Calculated properties

silicon (111) surface with one CH3 bonded to every outermost atom, Cl atom (in ClF, which has no bond to the surface; bonded to F) of reacted ClF3 (split into ClF (with no bond to the surface), CH3F (with CH3 from the slab, with no bond to the surface) and F (on Si)), coverage 0.87 per nm² by r2SCAN ΔSCF on r2SCAN+rVV10 geometries (remark: not checked against measurements; other products may be lower) => initial-state component of the Cl 2p3/2 binding energy shift with respect to Cl coordinated by 3 F atoms in gaseous ClF3 -4.83 eV
bare hexagonal La2O3(0001), Cl atom (in ClF; bonded to F, and to La of the surface) of reacted ClF3 (split into ClF (on La) and 2 × F (on La)), coverage 0.83 per nm² by r2SCAN ΔSCF on r2SCAN+rVV10 geometries (remark: not checked against measurements; other products may be lower) => initial-state component of the Cl 2p3/2 binding energy shift with respect to Cl coordinated by 3 F atoms in gaseous ClF3 -4.43 eV
bare monoclinic HfO2(001), Cl atom (bonded to O of the surface) of reacted Cl2 (split into Cl (on Hf) and Cl (on O)), coverage 0.95 per nm² by r2SCAN ΔSCF on r2SCAN+rVV10 geometries (remark: not checked against measurements; the surface is metastable, as it has a lower form; other products may be lower) => initial-state part of the Cl 2p3/2 XPS chemical shift relative to chlorine bonded to one neighboring chlorine in Cl2 vapor 0.60 eV